compound & symmetry & system & method & remark & result \\
\hline
(-111) face of bare monoclinic HfO2 & - & ordered monolayer of the phosphonic acid C11H23O3P (R-PO(OH)2 → RPO3H* + H*, R = undec-10-enyl, H* on a surface anion), 2.29 × 10¹⁴ molecules/cm², 1 per cell & BEEF-vdW on rev-vdW-DF2 geometries & this kind of calculation missed its lab check; such changes were mostly too negative; protons moved, so the layer isn't quite the equation's product & ΔΦ (vacuum level shift, no band bending) -1.02 eV \\
α-quartz SiO2 & P3221 & As migration by the interstitial mechanism, path: the lowest for long-range travel along one line, charge -1 & GGA-PBEsol & a rival form or path lies close; depends on the cell's size; not checked against measurements & ΔV_m (> 0 if the migration barrier rises under compression) 1.2 Å3; dE_m/dε for in-plane biaxial strain, (001) plane (ε > 0 in tension) -41 meV/%; min. dE_m/dε over orientations (uniaxial stress ∥ [100], tensile ε > 0) -102 meV/%; maximum strain derivative of the migration barrier over orientations, uniaxial stress along [100] (tensile strain positive) 28 meV/% \\
gas-phase reaction AlEtCl2 → AlEtCl + Cl & - & - & ωB97M(2)//PBE0-D3(BJ) & not checked against measurements & bond strength as the dissociation enthalpy at T = 298 K 496.2 kJ/mol \\
Ce-substituted Pca2₁ Hf0.25Zr0.75O2, 6.25% of cation sites & - & fully relaxed Zr23Hf7Ce2O64 supercell, one special quasi-random structure & r²SCAN+rVV10 & - & mean static relative permittivity at constant strain 25.2; static dielectric constant for E ∥ a (long axis), clamped cell 21.7; low-frequency dielectric constant along [010], clamped cell 26.9; static relative permittivity ε_r along the polar c-axis at constant strain 27.1 \\
wurtzite AlN & P63mc, No. 186 & C_Al, charge +2, spin 1/2, about Cs symmetry, nucleus: Al with 4 N at 1.86 to 1.88 Å, 1.88 Å from the atom with the most spin, mean of 2 alike & PBEsol on HSE06 geometries & the isotropic part lacks core polarization & ²⁷Al Fermi contact coupling A_iso -25.2 MHz; ²⁷Al dipolar hyperfine coupling b (A_∥ = a_iso + 2b) 0.96 MHz \\
In-Ga-Zn oxide (amorphous, 10:1:1 metal atomic ratio) & - & O atom (bonded to 3 In and 1 Zn; to 3 In without the defect; 2.49 Å from the defect) at an O vacancy holding one H (charge -1; as H on metal; the missing O was bonded to 3 In; nearest metals Ga at 1.6 Å, In at 2.1 Å, In at 2.1 Å, In at 2.2 Å and In at 3.9 Å) & r²SCAN & such values missed their lab check; a learned potential made the glass; it may ionize in a larger cell; metals trap two of the electrons, and in HSE06 such forms are almost never as stable as charge +1; the sign means little, as η is near 1 & C_Q (e²qQ/h) of ¹⁷O 2.15 MHz; quadrupolar asymmetry 0.93 \\
bare RuAl(110) & - & C atom (in CH3; bonded to 3 H, and to Al and 2 Ru of the surface) of reacted GaMe3 (split into CH3Ga (on Ru), CH3 (on Ru) and CH3 (on Al and Ru)), coverage 1.00 per nm² & RPBE ΔSCF on r²SCAN+rVV10 geometries & not checked against measurements; other products may be lower & C 1s binding energy shift with respect to C bound to 3 H and one Ga in gaseous trimethylgallium after addition of the adsorbate-free substrate's work function -0.76 eV \\
amorphous InZnO_x (In/Zn = 1/1) & - & In atom (neighbours O at 2.03, 2.07, 2.10, 2.22 and 2.35 Å; H at 2.42 Å; nearest metal Zn at 3.18 Å; 2.42 Å from the defect) at interstitial H (charge 0; as H on metal; nearest metals Zn at 1.6 Å, Zn at 1.9 Å, In at 2.4 Å, Zn at 3.1 Å and Zn at 3.2 Å) & HSE06 on r²SCAN geometries & a learned potential made the glass; the structure isn't a minimum in HSE06; this method's Ga and In couplings were 30 to 70% too small in two measured radicals; the isotropic part lacks core polarization; this form is never the stable one in HSE06 & isotropic hyperfine constant A_iso of ¹¹⁵In -100 MHz; principal ¹¹⁵In hyperfine coupling constant of least magnitude -96.0 MHz; principal ¹¹⁵In hyperfine coupling constant of intermediate magnitude -100 MHz; ¹¹⁵In A-tensor principal value (largest by absolute value) -104 MHz \\
the third transition state in the aqueous cleavage of the Si-N bond of Si(NH2)F2-NH2 (a cluster model of silicon nitride) by acid hydrolysis with H3O⁺ & - & 3 further explicit waters, etchant at 1 mol/L, associative path; at this point: H transfer & ωB97M-V/SMD//B3LYP-D4 & - & Si-N WBO (bond to leaving group) 0.66; partial charge on the central Si from IAO population analysis 1.95 e; intrinsic atomic orbital (IAO) charge of the departing nitrogen -0.94 e \\
SrF2(111) slab & - & reaction Sr* + 2 F* + Sn(acac)2(g) → Sr vacancy + SrF(acac)(g) + SnF(acac)(g) at a top Sr atom (originally bonded to 7 F), 1.29 nm² supercell & r²SCAN+rVV10 & this method missed its lab check on which materials etch & overall reaction energy, normalised to the number of atoms removed 6.06 eV \\
orthorhombic TiSi2 & Fddd, No. 70 & B bound to the Si vacancy, B neighbouring 3 Si and 3 Ti, vacancy creation included, B dissolved from rhombohedral α-B, Si removed to its elemental phase & r²SCAN+rVV10 on rescaled r²SCAN geometries & not checked against measurements & heat of solution without zero-point correction 1.87 eV \\
In-Ga-Zn oxide (amorphous, 2:1:1 metal atomic ratio) & - & O atom (bonded to 3 In; 3.89 Å from the defect) at an O vacancy holding one H (charge -1; as H on metal; the missing O was bonded to 1 Ga and 2 Zn; nearest metals Zn at 1.6 Å, Ga at 1.6 Å, Zn at 2.2 Å, Zn at 2.6 Å and In at 3.3 Å) & LAK on r²SCAN geometries & such values missed their lab check; a learned potential made the glass; the structure isn't a minimum in HSE06; it may ionize in a larger cell; metals trap two of the electrons, and in HSE06 such forms are almost never as stable as charge +1 & C_Q (e²qQ/h) of ¹⁷O 5.00 MHz \\
gaseous BCl(AsH3) & - & name: (arsine)chloroboron & binary-encounter-Bethe (BEB) theory on Hartree-Fock orbitals with an ωB97M-V threshold & not checked against measurements & total ionization cross section at an incident electron energy of 70 eV 10.4 Å²; total ionization cross section at an incident electron energy of 100 eV 9.70 Å²; total ionization cross section at an incident electron energy of 200 eV 7.24 Å²; total ionization cross section at an incident electron energy of 500 eV 4.05 Å²; total ionization cross section at an incident electron energy of 1000 eV 2.41 Å² \\
interstitial F in a TiN(001)/m-HfO2(010)/TiN(001) stack with an excess of 7.5 O per nm² & - & 0.6 Å from the outermost electrode layer at interface 1, areal density 9.4×10¹³ cm⁻² & HSE & one site in one model; includes a wider rearrangement of the stack; not checked against measurements & formation energy with the electron reservoir at the electrode Fermi level and F2 molecules as the atomic reservoir -2.76 eV \\
monoclinic ZrO2 & - & Cl_O–H_i center, charge 0, at a 3-fold site of O, C1 symmetry, local vibrational mode: the 2nd highest of 3 & r²SCAN & - & KE(defect H)/KE(mode) 0.95 \\
neutral Kr atom interacting with a neutral Pb atom in vacuum & - & lowest electronic state identified & scalar-relativistic r²SCAN & - & ε_HOMO(R = 2.4 Å) -3.76 eV; ε_HOMO(R = 2.6 Å) -3.84 eV; ε_HOMO(R = 2.8 Å) -3.93 eV; ε_HOMO(R = 3 Å) -3.99 eV; ε_HOMO(R = 3.25 Å) -4.06 eV \\
amorphous Al2O3 with 7.2 F per nm² & - & surface Al atom (bonded to F and 4 O, and to S of the adsorbate; 1.7 Å below the adsorbate-free surface's top heavy atom) beside intact adsorbed EtSH, coverage 0.90 per nm² & PBEsol ΔSCF on r²SCAN+rVV10 geometries & its lab check passed, but had no case like this; one small patch, and a learned potential made the glass; the surface is metastable, as it has a lower form; a bond of the surface opens & Al 2p3/2 binding energy shift relative to the substrate peak 0.34 eV \\
amorphous InZnO_x (In/Zn = 1/2) & - & O atom (of a hydroxyl; neighbours In at 2.24 Å (which has 6 O), In at 2.26 Å (6 O), In at 2.28 Å (3 O); H at 1.005 Å; 1.0 Å from the defect) at interstitial H (charge -1; as a hydroxyl; nearest metals In at 2.6 Å, Zn at 2.7 Å, In at 2.8 Å, Zn at 2.8 Å and Zn at 2.9 Å) & r²SCAN & such values missed their lab check; a learned potential made the glass; metals trap two of the electrons, and in HSE06 such forms are almost never as stable as charge +1; includes a lasting rearrangement of the glass & C_Q (e²qQ/h) of ¹⁷O -4.07 MHz; quadrupolar asymmetry 0.27 \\
the reaction SiH2F2* → SiH2F* + F* on Si-terminated PtSi(011) (axes b < a < c) & - & - & harmonic transition-state theory on RPBE//rev-vdW-DF2 & the reactant is unbound in this method, so this means little & log10 k_fwd (s⁻¹) at 200 °C 1.8; log10 k_fwd (s⁻¹) at 300 °C 3.5; log10 k_fwd (s⁻¹) at 400 °C 4.7 \\
polar o-Hf0.5Zr0.5O2 with 6.25% of the cations replaced by Gd and 1.56% of the O sites left vacant as compensation & - & (001) film, 0% biaxial strain, one Hf15Zr15Gd2O63 SQS, lowest-barrier unconstrained switching path found, 32 f.u. & GGA-PBEsol & not checked against measurements; the path passes a structure below both polar states & polarization reversal barrier 31.0 meV per formula unit \\
Co at the Σ5 (310)[001] symmetric tilt grain boundary of Rh (fcc) & - & taking the place of rhodium atoms, 1.09 solute atoms per square nanometre & LDA & - & moment on the Co solute atom 1.42 μB \\
gas-phase dissociative ionization e⁻ + GeMe3(CH2tBu) → GeMe3⁺ + CH2tBu + 2 e⁻ & - & - & ωB97M-V//ωB97X-D3(BJ) & not checked against measurements & minimum energy thermochemically required for the reaction at 0 K 9.56 eV \\
WC & P-6m2 & free-standing 1.33 nm diameter [0001] nanowire, 38 atoms per repeat, as W19C19 & RPBE on rescaled r²SCAN geometries & partly reconstructed from the ideal cut; functionals differ widely on its moments & N(E_F) 0.405 states/(eV atom) \\
tetragonal CuAl2 & I4/mcm, No. 140 & Br_i migration, along the fastest direction [001], p(Br2) = 1 bar, assuming a dilute solution and no compound formation & PBEsol + harmonic transition-state theory on rescaled r²SCAN geometries and vibrations & not checked against measurements; the small cell strains the interstitial, raising its energy; the small cell strains the saddle, raising its energy; the whole cell distorts at a saddle, so it may depend much on the cell's size; one saddle of the network is mostly a move of host atoms, with an assumed prefactor; one hop wasn't confirmed by a DFT saddle, so a barrier may be higher & log₁₀ of the permeability Φ (atoms m⁻¹ s⁻¹) at 100 °C -27.0; log₁₀ of the permeability Φ (atoms m⁻¹ s⁻¹) at 400 °C -7.0; log₁₀ of the permeability Φ (atoms m⁻¹ s⁻¹) at 800 °C 2.3 \\